DFT results

Li2ZnSi3 in Cm, point defect V_Li (q = 0) (10-fold site), 24 atoms/cell
functional: PBE+D3
density of states within about 0.4 eV of the Fermi level: 0.161 states/eV per atom

Pd3Cu in I4/mmm
functional: MACE-MPA-0 (machine-learned potential)
volume: 14.7 Å³/atom

ZrTa2C3 in P-3m1, point defect W_Ta, 1 out of 8
functional: optB88-vdW
density of states within about 0.4 eV of the Fermi level: 0.308 states/eV per atom

Te8S in C2
functional: PBEsol
energy of formation: 0.01 eV/atom

hcp ruthenium (10-10) in P63/mmc, film thickness 4.6 Å
functional: LDA
density of states within about 0.2 eV of the Fermi level: 1.419 states/eV per atom

Hg5Se2Te3 (11-20) in R3m, film thickness 4.5 Å
functional: PBEsol
surface energy: 0.13 J/m2

TaWS3Te in P3m1, point defect Sb_Ta, 1 out of 4
functional: SevenNet-0 (machine-learned potential)
remark: doubtful: it includes the strain energy of another functional's geometry
substitution energy: 3.66 eV

selenium (Se) in P3121, point defect I_Se, 1 out of 27
functional: r2SCAN+rVV10
calculated widest gap near the Fermi level: 0.385 eV
calculated gap between filled and empty levels: 0.000 eV
expt.: undoped Se (P3121): band gap = 1.8 eV (298 K)

graphite (carbon) in P63/mmc, 2D sheet, 5-layer stack
functional: r2SCAN+rVV10
remark: doubtful
cleavage energy: 0.50 J/m2

alpha-tin selenide in Pnma, 2D sheet, 4-layer stack
functional: HSE06@PBE
calculated smallest direct gap: 1.308 eV
expt.: bulk SnSe (Pnma): smallest direct gap = 1.3 eV (bulk)

Cs2PdC2 (11-20) in P-3m1, film thickness 8.6 Å
functional: HSE06
calculated band gap: 1.50 eV

rutile WO2 in P42/mnm, (100) surface, 12.5 Å film
functional: WC
work function: 5.76 eV
expt.: WO2 (P21/c): work function = 4.95 eV

1T-hafnium diselenide in P-3m1, 2D sheet, 1L nanosheet
functional: r2SCAN
ionization energy: 5.82 eV

In8AlGaSb10 in Cm
functional: r2SCAN
energy of formation: -0.24 eV/atom

beta-cesium chloride (110), film thickness 22.5 Å
functional: WC
ionization energy: 5.23 eV
expt.: CsCl (Pm-3m): ionisation energy = 7.71 eV (photoelectric threshold)

AlB2N3 in P3m1
functional: revPBE+D3(BJ)
calculated smallest direct gap: 4.209 eV

Hf3WO8 (100) in Cmmm, film thickness 10.2 Å
functional: PBE
work function: 4.38 eV

Co3Al8 in C2/m, (100) surface, 12.1 Å film
functional: r2SCAN
work function: 4.10 eV

Ga3Al2As2Sb3 in Cm
functional: r2SCAN
calculated gap between filled and empty levels: 0.020 eV

Ga3PAs2 (100) in I-4m2, film thickness 5.9 Å
functional: MACE-MPA-0 (machine-learned potential)
surface energy: 0.62 J/m2

Sb4STe5 in P1
functional: PBE+D3(BJ)
lattice constant a: 4.211 Å
lattice constant b: 7.273 Å
lattice constant c: 10.18 Å

Fe3Ni4 in R-3m
functional: MACE-MPA-0 (machine-learned potential)
elastic constant C44: 67.68 GPa

FeRu (110) in P4/mmm, film thickness 7.3 Å
functional: LDA
remark: doubtful: it includes the strain energy of another functional's geometry
surface energy: 3.50 J/m2

CSi5 in P3m1, point defect As_Si (site 2 of 5), 1 out of 20
functional: PBE
substitution energy: 0.18 eV

D022 vanadium trialuminide (100) in I4/mmm, film thickness 5.6 Å
functional: MACE-MPA-0 (machine-learned potential)
surface energy: 1.69 J/m2

GeAsSe in Pnna, 2D sheet, 3-layer stack
functional: PBE+D3(BJ)
electron affinity: 3.96 eV

MgZn2Te3 (11-20) in P3m1, film thickness 6.5 Å
functional: HSE06@PBE
calculated smallest direct gap: 2.785 eV

Pt3PdGeSi3 in Pm, point defect Al_Si (next to 2 Ge, 1 Pd and 5 Pt), doped with 8.33% aluminum
functional: PBEsol
density of states within about 0.4 eV of the Fermi level: 0.253 states/eV per atom

niobium disulfide (NbS2) in P63/mmc, 2D sheet, 1L nanosheet
functional: PET-OMat-S (machine-learned potential)
remark: doubtful: it includes the strain energy of another functional's geometry
energy of formation: -1.02 eV/atom

rock salt rubidium fluoride (001) in Fm-3m, film thickness 8.6 Å
functional: PBE
surface energy: 0.15 J/m2

SrPb (010) in Cmcm, film thickness 6.2 Å
functional: PBE
density of states within about 0.2 eV of the Fermi level: 0.425 states/eV per atom

Rb2KCrF6 in Fm-3m
functional: HSE06
largest spin moment on one atom: 2.856 μB